DFT results

When SiGeO4 in I-4, tetragonal (+3.6% shear deformation between [100] and [001]) is calculated with GGA-PBEsol, the calculated bandgap energy is 4.71 eV.